Calculated properties

Calculations on Ti5Mn4Ru (P4/mmm, tetragonal) with r²SCAN yield a free-carrier plasma frequency of 4.31 eV, a Fermi-surface rms average of v_F of 3.61 ×10⁵ m/s, a bulk resistivity × electron mean free path of 10.5 ×10⁻¹⁶ Ω m², a minimum plasma frequency of 3.19 eV, a maximum plasma frequency of 4.77 eV and a figure of merit ρλ along the optimal transport axis of 8.30 ×10⁻¹⁶ Ω m². Calculations on La4CoAl (P21/m) with r²SCAN yield a free-carrier plasma frequency of 2.26 eV, a Fermi-surface rms average of v_F of 2.43 ×10⁵ m/s, a bulk resistivity × electron mean free path of 25.2 ×10⁻¹⁶ Ω m², a minimum plasma frequency of 1.90 eV, a maximum plasma frequency of 2.56 eV and a figure of merit ρλ along the optimal transport axis of 20.1 ×10⁻¹⁶ Ω m². Calculations on La2CoNi3As4 (P-4m2) with r²SCAN yield a free-carrier plasma frequency of 3.23 eV, a Fermi-surface rms average of v_F of 5.31 ×10⁵ m/s, a bulk resistivity × electron mean free path of 26.4 ×10⁻¹⁶ Ω m², a minimum plasma frequency of 2.47 eV, a maximum plasma frequency of 3.56 eV and a figure of merit ρλ along the optimal transport axis of 21.8 ×10⁻¹⁶ Ω m². Calculations on CrRh4CuAl2 (P4/mmm, tetragonal) with r²SCAN yield a free-carrier plasma frequency of 3.06 eV, a Fermi-surface rms average of v_F of 3.71 ×10⁵ m/s, a bulk resistivity × electron mean free path of 21.1 ×10⁻¹⁶ Ω m², a minimum plasma frequency of 3.04 eV, a maximum plasma frequency of 3.09 eV and a figure of merit ρλ along the optimal transport axis of 19.5 ×10⁻¹⁶ Ω m². With r2SCAN+rVV10, we obtain for MgBi2 (C2/m, monoclinic) a free-carrier plasma frequency of 6.32 eV, a Fermi-surface rms average of v_F of 10.8 ×10⁵ m/s, a bulk resistivity × electron mean free path of 14.4 ×10⁻¹⁶ Ω m², a minimum plasma frequency of 4.55 eV, a maximum plasma frequency of 7.63 eV and a figure of merit ρλ along the optimal transport axis of 10.6 ×10⁻¹⁶ Ω m². Calculations on PrPt (Pnma, orthorhombic) with r²SCAN yield a free-carrier plasma frequency of 3.66 eV, a Fermi-surface rms average of v_F of 4.84 ×10⁵ m/s, a bulk resistivity × electron mean free path of 18.6 ×10⁻¹⁶ Ω m², a minimum plasma frequency of 2.99 eV, a maximum plasma frequency of 4.03 eV and a figure of merit ρλ along the optimal transport axis of 14.8 ×10⁻¹⁶ Ω m². Calculations on ScNiSi3 (Cmmm, orthorhombic) with r²SCAN yield a free-carrier plasma frequency of 4.13 eV, a Fermi-surface rms average of v_F of 6.27 ×10⁵ m/s, a bulk resistivity × electron mean free path of 19.4 ×10⁻¹⁶ Ω m², a minimum plasma frequency of 2.61 eV, a maximum plasma frequency of 4.75 eV and a figure of merit ρλ along the optimal transport axis of 15.1 ×10⁻¹⁶ Ω m². With r²SCAN, we obtain for Ca2CeTaN4 (P2/m) a free-carrier plasma frequency of 2.54 eV, a Fermi-surface rms average of v_F of 3.02 ×10⁵ m/s, a bulk resistivity × electron mean free path of 28.7 ×10⁻¹⁶ Ω m², a minimum plasma frequency of 2.42 eV, a maximum plasma frequency of 2.63 eV and a figure of merit ρλ along the optimal transport axis of 27.0 ×10⁻¹⁶ Ω m². With r²SCAN, we obtain for Sc2CoGa (Fm-3m, cubic) a free-carrier plasma frequency of 1.86 eV, a Fermi-surface rms average of v_F of 2.54 ×10⁵ m/s and a bulk resistivity × electron mean free path of 38.8 ×10⁻¹⁶ Ω m². With r²SCAN, we obtain for Ca2ScIrO6 (C2/m) a free-carrier plasma frequency of 1.83 eV, a Fermi-surface rms average of v_F of 2.34 ×10⁵ m/s, a bulk resistivity × electron mean free path of 36.8 ×10⁻¹⁶ Ω m², a minimum plasma frequency of 1.69 eV, a maximum plasma frequency of 1.94 eV and a figure of merit ρλ along the optimal transport axis of 31.4 ×10⁻¹⁶ Ω m². With r²SCAN, we obtain for WMo2MnB4 (Amm2, orthorhombic) a free-carrier plasma frequency of 4.66 eV, a Fermi-surface rms average of v_F of 4.76 ×10⁵ m/s, a bulk resistivity × electron mean free path of 11.4 ×10⁻¹⁶ Ω m², a minimum plasma frequency of 4.41 eV, a maximum plasma frequency of 4.80 eV and a figure of merit ρλ along the optimal transport axis of 10.6 ×10⁻¹⁶ Ω m². With r²SCAN, we obtain for LaCu4Zn (F-43m) a free-carrier plasma frequency of 4.26 eV, a Fermi-surface rms average of v_F of 4.56 ×10⁵ m/s and a bulk resistivity × electron mean free path of 13.0 ×10⁻¹⁶ Ω m². Calculations on MgCuGa2 (Cmcm, orthorhombic) with r²SCAN yield a free-carrier plasma frequency of 6.31 eV, a Fermi-surface rms average of v_F of 11.2 ×10⁵ m/s, a bulk resistivity × electron mean free path of 14.6 ×10⁻¹⁶ Ω m², a minimum plasma frequency of 5.77 eV, a maximum plasma frequency of 7.15 eV and a figure of merit ρλ along the optimal transport axis of 11.5 ×10⁻¹⁶ Ω m². Calculations on La4CSb2 (I4/mmm) with r2SCAN+rVV10 yield a free-carrier plasma frequency of 2.89 eV, a Fermi-surface rms average of v_F of 3.51 ×10⁵ m/s, a bulk resistivity × electron mean free path of 21.8 ×10⁻¹⁶ Ω m², a minimum plasma frequency of 2.77 eV, a maximum plasma frequency of 2.94 eV and a figure of merit ρλ along the optimal transport axis of 20.8 ×10⁻¹⁶ Ω m². Calculations on CaMg3Ir (P21/m) with r²SCAN yield a free-carrier plasma frequency of 4.03 eV, a Fermi-surface rms average of v_F of 5.94 ×10⁵ m/s, a bulk resistivity × electron mean free path of 18.9 ×10⁻¹⁶ Ω m², a minimum plasma frequency of 3.44 eV, a maximum plasma frequency of 4.95 eV and a figure of merit ρλ along the optimal transport axis of 13.3 ×10⁻¹⁶ Ω m². Calculations on Sr2Mg3Zn6 (Cmmm) with r²SCAN yield a free-carrier plasma frequency of 5.18 eV, a Fermi-surface rms average of v_F of 7.36 ×10⁵ m/s, a bulk resistivity × electron mean free path of 14.5 ×10⁻¹⁶ Ω m², a minimum plasma frequency of 4.60 eV, a maximum plasma frequency of 5.92 eV and a figure of merit ρλ along the optimal transport axis of 10.8 ×10⁻¹⁶ Ω m². With r²SCAN, we obtain for Pd7CuAs2 (I4/mmm, tetragonal) a free-carrier plasma frequency of 4.68 eV, a Fermi-surface rms average of v_F of 5.85 ×10⁵ m/s, a bulk resistivity × electron mean free path of 14.6 ×10⁻¹⁶ Ω m², a minimum plasma frequency of 4.22 eV, a maximum plasma frequency of 5.48 eV and a figure of merit ρλ along the optimal transport axis of 11.1 ×10⁻¹⁶ Ω m². Calculations on Ti4Rh7Si6 (Im-3m, cubic) with r²SCAN yield a free-carrier plasma frequency of 1.91 eV, a Fermi-surface rms average of v_F of 2.44 ×10⁵ m/s and a bulk resistivity × electron mean free path of 34.4 ×10⁻¹⁶ Ω m². Calculations on Zr2Ni4Al3 (Cmce, orthorhombic) with r²SCAN yield a free-carrier plasma frequency of 2.63 eV, a Fermi-surface rms average of v_F of 2.20 ×10⁵ m/s, a bulk resistivity × electron mean free path of 17.1 ×10⁻¹⁶ Ω m², a minimum plasma frequency of 2.45 eV, a maximum plasma frequency of 2.84 eV and a figure of merit ρλ along the optimal transport axis of 15.0 ×10⁻¹⁶ Ω m². Calculations on Zr2Nb4Ge3C3 (C2/c) with r²SCAN yield a free-carrier plasma frequency of 3.74 eV, a Fermi-surface rms average of v_F of 4.05 ×10⁵ m/s, a bulk resistivity × electron mean free path of 16.3 ×10⁻¹⁶ Ω m², a minimum plasma frequency of 2.53 eV, a maximum plasma frequency of 4.29 eV and a figure of merit ρλ along the optimal transport axis of 12.7 ×10⁻¹⁶ Ω m². Calculations on HfRhPtGa (I-4m2, tetragonal) with r²SCAN yield a free-carrier plasma frequency of 2.53 eV, a Fermi-surface rms average of v_F of 5.71 ×10⁵ m/s, a bulk resistivity × electron mean free path of 46.3 ×10⁻¹⁶ Ω m², a minimum plasma frequency of 1.96 eV, a maximum plasma frequency of 3.39 eV and a figure of merit ρλ along the optimal transport axis of 28.4 ×10⁻¹⁶ Ω m². Calculations on Ho3Pt (Pnma, orthorhombic) with r²SCAN yield a free-carrier plasma frequency of 1.93 eV, a Fermi-surface rms average of v_F of 2.07 ×10⁵ m/s, a bulk resistivity × electron mean free path of 29.7 ×10⁻¹⁶ Ω m², a minimum plasma frequency of 1.78 eV, a maximum plasma frequency of 2.03 eV and a figure of merit ρλ along the optimal transport axis of 25.6 ×10⁻¹⁶ Ω m². Calculations on Zr3RhGa3 (Cmcm) with r²SCAN yield a free-carrier plasma frequency of 3.44 eV, a Fermi-surface rms average of v_F of 3.23 ×10⁵ m/s, a bulk resistivity × electron mean free path of 15.3 ×10⁻¹⁶ Ω m², a minimum plasma frequency of 2.66 eV, a maximum plasma frequency of 4.37 eV and a figure of merit ρλ along the optimal transport axis of 9.84 ×10⁻¹⁶ Ω m². With r²SCAN, we obtain for Sc5Re2C7 (Cmmm, orthorhombic) a free-carrier plasma frequency of 2.99 eV, a Fermi-surface rms average of v_F of 4.87 ×10⁵ m/s, a bulk resistivity × electron mean free path of 28.1 ×10⁻¹⁶ Ω m², a minimum plasma frequency of 1.20 eV, a maximum plasma frequency of 3.94 eV and a figure of merit ρλ along the optimal transport axis of 16.7 ×10⁻¹⁶ Ω m².